DFT results

Q: What does transition-state theory on r2SCAN+rVV10 give for a single Cr adatom on monolayer MoSe2 (remark: this method missed its lab check on barriers)?
A: The jump rate per path along the easiest diffusion direction at 25 °C is 7.3e+08 s⁻¹, the jump rate per path along the easiest diffusion direction at 100 °C is 4.1e+09 s⁻¹, the jump rate per path along the easiest diffusion direction at 250 °C is 3e+10 s⁻¹ and the jump rate per path along the easiest diffusion direction at 400 °C is 8.9e+10 s⁻¹.

Q: What does transition-state theory on r2SCAN+rVV10 give for an adsorbed Ag monomer on fully Cl-capped Si(111) (one Cl per topmost Si) (remark: this method missed its lab check on barriers; may depend on the cell and k-mesh; only a scale, as the barrier is under 3 kT)?
A: The jump rate per path along the easiest diffusion direction at 400 °C is 1.7e+11 s⁻¹.

Q: What does transition-state theory on PBEsol with r2SCAN+rVV10's prefactor give for the Co monomer on a monolayer of Zn strained pseudomorphically to Cu(100) (remark: not checked against measurements; the adatom is metastable, as it's lower once it enters or rearranges the surface; the adatom is partly embedded, or the surface buckles under it; the added element's arrangement is assumed)?
A: The jump rate per path along the easiest diffusion direction at 25 °C is 1000 s⁻¹, the jump rate per path along the easiest diffusion direction at 100 °C is 84000 s⁻¹, the jump rate per path along the easiest diffusion direction at 250 °C is 1.3e+07 s⁻¹ and the jump rate per path along the easiest diffusion direction at 400 °C is 2.1e+08 s⁻¹.

Q: What does transition-state theory on r2SCAN+rVV10 with PBEsol's prefactor give for a single Mo adatom on 3% biaxially tensile-strained Pt(111) (remark: not checked against measurements; the slab's magnetism may be an artefact)?
A: The jump rate per path along the easiest diffusion direction at 25 °C is 37 s⁻¹, the jump rate per path along the easiest diffusion direction at 100 °C is 6500 s⁻¹, the jump rate per path along the easiest diffusion direction at 250 °C is 2.3e+06 s⁻¹ and the jump rate per path along the easiest diffusion direction at 400 °C is 6.2e+07 s⁻¹.